When GePb3S4 (space group I4/mmm, no. 139) is calculated with HSE06, the calculated direct gap Eg^dir is 0.50 eV.
When ordered In0.5Al0.5Sb (space group P-4m2, no. 115) is calculated with HSE06, the calculated direct gap Eg^dir is 1.27 eV and the calculated Eg (with SOC) is 1.03 eV.